Calculated properties

Nb$_{2}$SSe$_{2}$ (space group P2$_{1}$/m) by r²SCAN => average Bader charge of Nb 1.41 e, average Bader charge of Se -0.89 e, average Bader charge of S -1.05 e
Pt$_{3}$RuY$_{4}$ (space group P4/mmm) by r²SCAN => average Bader charge of Y 1.69 e, average Bader charge of Ru -1.64 e, average Bader charge of Pt -1.70 e
KVCl5 (space group Imm2) by r²SCAN+U+rVV10 => average Bader charge of K 0.90 e, average Bader charge of V 1.91 e, average Bader charge of Cl -0.56 e
LiPbYb (space group P$\bar{6}$m2) by r²SCAN => average Bader charge of Li 0.84 e, average Bader charge of Yb 1.28 e, average Bader charge of Pb -2.12 e
Fe6CoRh (space group P4/mmm) by r²SCAN => average Bader charge of Fe 0.19 e, average Bader charge of Co -0.25 e, average Bader charge of Rh -0.88 e
Fe$_{2}$Pd$_{3}$Rh$_{3}$ (space group Pmmm) by r²SCAN => average Bader charge of Fe 0.80 e, average Bader charge of Rh -0.24 e, average Bader charge of Pd -0.29 e
YIrP (space group I41md) by r²SCAN => average Bader charge of Y 1.84 e, average Bader charge of Ir -1.15 e, average Bader charge of P -0.69 e
O$_{2}$TeY$_{2}$ (space group Fddd) by r²SCAN => average Bader charge of Y 2.13 e, average Bader charge of O -1.47 e, average Bader charge of Te -1.32 e
Cs2SiSe2S (space group C2/m) by r²SCAN+rVV10 => average Bader charge of Cs 0.81 e, average Bader charge of Si 2.44 e, average Bader charge of Se -1.31 e, average Bader charge of S -1.43 e
C26H20N2O2S4 (space group P-1) by r²SCAN+rVV10 => average Bader charge of C 0.10 e, average Bader charge of H 0.05 e, average Bader charge of O -1.18 e, average Bader charge of N -1.28 e, average Bader charge of S 0.30 e
TaCoP2 (space group Pnma) by r²SCAN => average Bader charge of Ta 1.48 e, average Bader charge of Co 0.10 e, average Bader charge of P -0.79 e
Ge$_{2}$LaLiMg$_{2}$ (space group P$\bar{3}$m1) by r²SCAN => average Bader charge of Li 0.85 e, average Bader charge of La 1.52 e, average Bader charge of Mg 1.49 e, average Bader charge of Ge -2.67 e
RbLiHfSe3 (space group P21/m) by r²SCAN+rVV10 => average Bader charge of Rb 0.82 e, average Bader charge of Li 0.86 e, average Bader charge of Hf 2.12 e, average Bader charge of Se -1.27 e
AlCu$_{4}$GaScTi (space group P4/mmm) by r²SCAN => average Bader charge of Sc 1.49 e, average Bader charge of Ti 1.36 e, average Bader charge of Cu -0.97 e, average Bader charge of Ga -0.26 e, average Bader charge of Al 1.29 e
FeV6Sb3O24 (space group R3) by r²SCAN+U => average Bader charge of Fe 2.06 e, average Bader charge of V 2.34 e, average Bader charge of Sb 3.21 e, average Bader charge of O -1.07 e
Mg3Zn7Ga2 (space group R-3m) by r²SCAN => average Bader charge of Mg 1.56 e, average Bader charge of Zn -0.51 e, average Bader charge of Ga -0.54 e
B$_{2}$Co$_{5}$P (space group I4/mcm) by r²SCAN => average Bader charge of Co 0.27 e, average Bader charge of B -0.36 e, average Bader charge of P -0.61 e
Al$_{2}$Rb$_{2}$S$_{10}$Si$_{3}$ (space group Fdd2) by r²SCAN+rVV10 => average Bader charge of Rb 0.86 e, average Bader charge of Al 2.34 e, average Bader charge of Si 2.70 e, average Bader charge of S -1.45 e
GaNSc$_{4}$Sn (space group Cmcm) by r²SCAN => average Bader charge of Sc 1.54 e, average Bader charge of Ga -2.10 e, average Bader charge of Sn -2.07 e, average Bader charge of N -1.98 e
La$_{2}$PdPt$_{4}$Sn$_{3}$ (space group P$\bar{4}$m2) by r²SCAN => average Bader charge of La 1.68 e, average Bader charge of Pd -0.37 e, average Bader charge of Pt -1.14 e, average Bader charge of Sn 0.52 e
TaPdGe (space group Pnma) by r²SCAN => average Bader charge of Ta 1.14 e, average Bader charge of Pd -0.67 e, average Bader charge of Ge -0.46 e
BaPdSn2 (space group R-3m) by r²SCAN => average Bader charge of Ba 1.24 e, average Bader charge of Pd -0.83 e, average Bader charge of Sn -0.20 e
AgLa$_{5}$Ru (space group C2/c) by r²SCAN => average Bader charge of La 0.71 e, average Bader charge of Ru -1.95 e, average Bader charge of Ag -1.58 e
Ga$_{5}$Pt (space group I4/mcm) by r²SCAN => average Bader charge of Pt -1.37 e, average Bader charge of Ga 0.27 e